DFT results

(001)-oriented Sr₂LaV₂O₇ surface (P4bm) | r²SCAN | r²SCAN adsorption energy of H 0.26 eV